RbNaPdSb2 (Cmcm, orthorhombic) / r2SCAN+rVV10 / average Bader volume of Rb 31.9 Å^3 / average Bader volume of Na 10.5 Å^3 / average Bader volume of Pd 23.2 Å^3 / average Bader volume of Sb 42.1 Å^3